compound; system; method; remark; result
amorphous SiOC (9 at.% C, no H, modeled as Si42C10O64); reaction Si-O + H2S → Si-SH + H-O of one molecule with one Si-O bond, after reaction at a typical Si–O bond with length 1.66 Å and Si–O–Si angle 129°, attacked Si initially having 3 O and 1 C neighbors, leaving O having 2 Si; r²SCAN+rVV10; "the glass is a bond-switching model; other bonds change too"; "Bader effective charge of the Si being attacked 3.02 e; net atomic charge of the leaving O from Bader analysis -1.43 e; Bader charge of the molecule-derived S -0.61 e; Bader effective charge of the H atom that undergoes transfer 0.63 e"
free-standing Hf0.5Zr0.5O2 slab (parent phase: monoclinic P21/c, orientation: (-111), cation layers: 6); Hf and Zr in alternate planes, with 2 H2O taken up on each face, doped with 1 Sr for Hf and 1 O vacancy per 44 Å² cell, dopants in the outermost cation layer at the face with the higher vacuum level before doping; LDA on r²SCAN+rVV10 geometries; not checked against measurements; dopant solution energy (rocksalt SrO consumed, monoclinic HfO2 formed) -0.578 eV per Sr
Ti/Pt(111) (single adatom, B step, triangular microfacet); -; GGA-PBEsol; "the same calculation in r2SCAN+rVV10 missed its lab check on barriers; the adatom is metastable, as it's lower once it enters or rearranges the surface"; "energy barrier for adatom hops across the upper terrace 0.254 eV; Ed for hopping along the lower side of the step edge 0.378 eV; interlayer hopping barrier Ea, upper step edge → lower terrace 0.739 eV; Ehrlich-Schwoebel (ES) barrier, hopping mechanism, as descent saddle minus terrace saddle 0.634 eV; exchange barrier for interlayer transport down the step, measured from the upper-edge site 0.144 eV; Schwoebel barrier for exchange at the step edge (descent saddle less terrace saddle) 0.038 eV"
θ-Al2O3; N_O–N_O center, charge -1, spin 1/2, on the O site with 3 Al at a mean 1.79 Å and the O site with 3 Al at a mean 1.79 Å, about C2h symmetry, nucleus: O with 3 Al at 1.75 to 1.90 Å, 2.81 Å from the atom with the most spin, mean of 4 alike; HSE; this charge is never the stable one; "¹⁷O HFC principal value Aii (lowest in magnitude) -0.17 MHz; ¹⁷O A-tensor eigenvalue of intermediate magnitude -0.24 MHz; largest-magnitude principal value of the ¹⁷O hyperfine tensor -3.24 MHz; core-polarization contribution to the ¹⁷O isotropic hyperfine coupling constant 0.64 MHz"
a shorted capacitor of wurtzite ZnO (0001) between Ta(110) electrodes; 8 cation planes thick, bcc Ta strained to fit the film, single domain; r²SCAN+rVV10; not checked against measurements; "minor principal strain imposed on the electrode to fit the film (positive in tension) -2.0 %; maximum in-plane principal strain applied to the electrode to match the film (positive for tension) 0.0 %"
non-crystalline In–Ga–Zn oxide with [In]:[Ga]:[Zn] = 2:1:3; "O atom (bonded to 2 In, 1 Ga and 1 Zn; 2.55 Å from the defect) at an O vacancy (charge 0; the missing O was bonded to 1 Ga and 3 Zn; nearest metals Ga at 1.6 Å, Zn at 1.7 Å, Zn at 1.9 Å, Zn at 2.4 Å and Zn at 3.4 Å)"; HSE06 on r²SCAN geometries; "such values missed their lab check; a learned potential made the glass"; ¹⁷O quadrupolar coupling constant C_Q 3.36 MHz
a Ge dangling bond (backed by two Si and one Ge) near the interface of SiO2 on relaxed Si0.5Ge0.5(001); 0.6 Å into the Si0.5Ge0.5 from interface 2; r²SCAN; "one site in one model; one charge is only metastable; the same calculation in HSE06 failed its lab check on Si and SiC"; energy of the +1/0 transition level relative to the valence-band edge of Si0.5Ge0.5 -0.52 eV
the aqueous cleavage of the Si-B bond of SiH2(OH)-BH3⁻ (a cluster model of boron-doped silicon) by water (helped by H3PO4); 3 further explicit waters, etchant at 1 mol/L, direct path with no adduct; ωB97M-V/C-PCM//B3LYP-D4; this method missed its lab check; "ΔG(separated reactants → reactant complex) at 25 °C 7.4 kJ mol⁻¹; ΔG‡ of the first step (H transfer) measured from the separated reactants at 25 °C 72.8 kJ mol⁻¹; Gibbs energy change on forming the intermediate (bond not yet broken) from the isolated reactants at 25 °C 16.6 kJ mol⁻¹; free energy of the second transition state with respect to the isolated reactants, Si–O bond making and Si–B bond breaking, 25 °C 19.0 kJ mol⁻¹; Gibbs energy ΔG of the post-reactive complex relative to the reactants at infinite separation (25 °C) -72.9 kJ mol⁻¹"
near-interface oxygen vacancy in a-La2O3/a-HfO2; d = 1.3 Å from interface 1 into a-HfO2, first shell 3 Hf / 1 La; TASK; "one site in one model; a nearby site is lower; a lower state of another sort isn't counted; includes a wider rearrangement of the stack; the same calculation in HSE06 missed its lab check"; disproportionation energy U_eff for 2 D^q → D^(q+1) + D^(q−1), q = 0 1.05 eV
isolated Nb adatom on single-layer hexagonal BN; -; HSE06//r²SCAN+rVV10; the same calculation in r2SCAN+rVV10 missed its lab check on barriers; lowest hopping diffusion barrier 0.364 eV
the reaction NH3* → NH2* + H* on Ru/Si-terminated CsCl-type RuSi(110) precovered with 6.2 N per nm²; 0.97 nm² cell; r²SCAN+rVV10//rev-vdW-DF2; "the same calculation in rev-vdW-DF2 missed its lab check on clean surfaces' barriers; the surface itself rearranges; any barrier to entering the layer is left out"; apparent activation barrier, referenced to the gas-phase reactant 0.08 eV
wet-etch step in which aqueous F⁻ breaks the Si-Br bond of Si(SiH3)3-Br (a model cluster for silicon previously etched with a halogen); 3 extra explicit H2O, [etchant] = 1 M, associative pathway; DLPNO-CCSD(T)/CBS//B3LYP-D4 plus ωB97M-V/SMD solvation; "this method missed its lab check; rough, as its top isn't a saddle"; "effective activation Gibbs energy at 25 °C (maximum rise above the lowest preceding minimum, reactants included) 40.6 kJ mol⁻¹; log10 of the reaction rate per bond in 1/s from the Eyring equation at 25 °C with 1 M etchant 5.7"
2H-WSe2 (P63/mmc) with Ti on 12.5% of the W sites (2.0×10²¹ cm⁻³); bulk layered crystal, periodic array of neutral dopants, at the undoped r2SCAN+rVV10 lattice, no spin-orbit coupling; HSE06 on r²SCAN+rVV10 geometries; not checked against measurements; "ΔE_CBM (doped minus undoped, host cores aligned) 0.138 eV; retained spectral weight at the conduction band minimum (CBM) 94 %; Ti character at the bottom of the conduction band 5.3 %"
NiCl adsorbate on delta-Ni2Si(100) indexed with b < a < c, Ni termination, precovered with N(CH3)2 at 3.8 nm⁻²; periodic surface cell of 1.05 square nanometres; rev-vdW-DF2; the layer rearranges into a higher form than its reference, and a lower one may exist; "sum of net atomic Bader charges over the adsorbate -0.25 e; adsorption-induced work function change 0.12 eV; highest unscaled harmonic adsorbate frequency ω_max 361 cm⁻¹"
SiH2(NHtBu)2 adsorbed on bare Si0.5Ge0.5(100), with buckled dimers (p(2×2)); coverage 0.41 per nm², reacted: split into SiC4H12N (on Ge and Si) and C4H10N (on Si), 1 Si-N bond opened; r²SCAN+rVV10; "this method missed its lab check; one random arrangement of the alloy; other products may be lower"; energy of reactive adsorption from the gas phase, negative for exothermic adsorption -2.77 eV
transition state in the aqueous oxidation of the Ge-Si bond of GeH3-SiH3 (a cluster model of SiGe) by ClO⁻; "3 further explicit waters, etchant at 1 mol/L, one-step oxidation; at this point: Ge-O forms, Si-O forms, Ge-Si breaks and O-Cl breaks"; ωB97M-V/SMD//B3LYP-D4; -; "Wiberg index of the scissile Ge–Si bond to the leaving group 0.78; IAO partial charge of the central Ge 0.15 e; IAO atomic charge on the departing Si atom 0.64 e; Wiberg bond order (WBO) of the forming germanium–oxygen bond 0.11"
amorphous oxide of In and Ga in the atomic ratio 1:1; "O atom (bonded to 3 In and 1 Ga; 3.29 Å from the defect) at interstitial H (charge -1; as H on metal; nearest metals Ga at 1.7 Å, Ga at 2.0 Å, In at 3.1 Å, In at 3.1 Å and In at 3.3 Å)"; r²SCAN; "such values missed their lab check; a learned potential made the glass; usually not the lowest form at this charge"; "¹⁷O quadrupolar coupling constant C_Q 1.62 MHz; EFG asymmetry parameter η 0.46"
4H-SiC(0001) slab with one OH adsorbed on every first-layer Si atom; "band of the bend of OH bonded to Si (mixed with the Si-O stretch of OH bonded to Si; motion of the slab's own bonds; 7 modes per cell) at the reacting site after the step O-H* + HfCl4 → O-HfCl3* + HCl, slab model with a cell area of 1.0 nm²"; GGA-PBEsol; "an idealized termination; the product may have lower forms"; ω_harm (intensity-weighted mean) 984 cm⁻¹
clean GaN(10-10), strained by −1.5% in its plane; "reaction NH3(g) → NH2* + H* (dissociative adsorption; NH2 goes to the Ga atom and H to the N atom) at two bonded surface atoms (bare Ga and bare N), 1.28 nm² cell"; transition-state theory on HSE06-D3(BJ)//r²SCAN+rVV10; r2SCAN+rVV10 missed its lab check on barriers; "log k (base 10, s⁻¹) referenced to the adsorbed state, T = 700 °C 9.2; log k (base 10, s⁻¹) referenced to the adsorbed state, T = 900 °C 10.0; log k (base 10, s⁻¹) referenced to the adsorbed state, T = 1100 °C 10.5"
hexagonal La2O3; C_O, spin state with total moment 0 μB for defect charge +6 and 1 μB for defect charge +5, metastable form of the defect at charge +6; HISS; "one charge is never the lowest (negative U); an unsure charge correction"; "mass-weighted displacement ΔQ between charge states +6 and +5 3.14 amu^½ Å; largest atomic displacement between the +6 and +5 charge states 0.38 Å"
second transition state in the aqueous cleavage of the Si-O bond of Si(CH3)(OH)2-OSiH3 (a cluster model of a low-k organosilicate) by acid hydrolysis with H3O⁺; "6 further explicit waters, etchant at 1 mol/L, associative path; at this point: Si-O breaks"; B3LYP-D4/C-PCM; -; "Si–O(leaving group) distance 2.265 Å; imaginary frequency magnitude 125 cm⁻¹"
the aqueous oxidation of the Al-Sb bond of Al(OH)2(H2O)-SbH2 (a cluster model of AlSb) by H2O2; 3 further explicit waters, etchant at 1 mol/L, multistep oxidation; ωB97M-V/C-PCM//B3LYP-D4; "this method missed its lab check; the change with temperature is unreliable; the metal has fewer neighbors than in many solids, so may react far more easily than its film; the metal may hold too few waters; ωB97M-V's barriers on metals are below measured ones"; log10 of the reaction rate per bond in 1/s from the Eyring equation at 80 °C with 1 M etchant 6.9
O interstitial near the amorphous ZrO2/amorphous Al2O3 interface; located 2.7 Å from interface 1 within a-Al2O3, at q = +2 bonded to 1 Al + 1 O, at q = -2 bonded to 2 Al + 1 Zr; HSE; "one site in one model; this method missed its lab check"; disproportionation energy U_eff for 2 D^q → D^(q+1) + D^(q−1), q = +1 -0.43 eV
non-crystalline In–Ga–Zn oxide with [In]:[Ga]:[Zn] = 1:2:1; "O atom (bonded to 1 In and 3 Ga; 3.26 Å from the defect) at an O vacancy holding two H (charge +2; as one H on metal and a hydroxyl; the missing O was bonded to 2 Ga and 1 Zn; nearest metals Ga at 1.7 Å, Zn at 2.1 Å, Ga at 2.9 Å, Ga at 3.1 Å and Zn at 3.3 Å)"; HSE06 on r²SCAN geometries; "such values missed their lab check; a learned potential made the glass; includes a lasting rearrangement of the glass"; ¹⁷O quadrupolar coupling constant C_Q 3.71 MHz